* tetragonal Mg5Rh4Pd in P4/mmm: MS1 (remark: doubtful: it includes the strain energy of another functional's geometry) enthalpy of formation -0.53 eV/atom
* RuCd2C6N6 in P-31m, P substituting for N, 1 in 18: r²SCAN+D3(BJ)-ATM (remark: doubtful: the cell isn't fully relaxed) substitution energy 2.70 eV